Calculated properties

* Cr(110) deposited on zircon-structured YVO₄(100): r2SCAN+rVV10 vertical distance across the interface 1.22 Å
* MnFe₄CoRh₂ (100) surface (#129): r2SCAN surface energy σ 2.27 J/m2
* V₂O₅(001) with a B₆As(01-12) overlayer: r2SCAN+rVV10 work of separation W_sep 1.52 J/m2, shortest interatomic distance across the interface 1.39 Å, interfacial dipole energy -2.15 eV
* In(110)/BiOF(001) contact: r2SCAN+rVV10 with HSE06 band edges (remark: this method failed a lab check: a barrier's change between two metals on one substrate) n-type Schottky barrier 0.566 eV, p-type Schottky barrier 3.64 eV
* NaMgZnAlS₄ (#82): PBE0 calculated band gap 4.77 eV
* Ba₅As₃Br (#193): r2SCAN+rVV10 net magnetic moment μ 0.00 μB per atom
* LiH(100) with a HfRu(100) overlayer: r2SCAN+rVV10 shortest interatomic distance across the interface 1.78 Å, interfacial dipole energy 2.07 eV
* CaGe₀.₅Sn₀.₅O₃/PbTiO₃ heterostructure, coherently strained to (001)-oriented CaTiO₃: a dielectric-dependent hybrid with spin–orbit coupling valence band offset (first layer relative to the second layer) -2.10 eV, calculated band gap of the first layer 5.02 eV, calculated band gap of the second layer 2.16 eV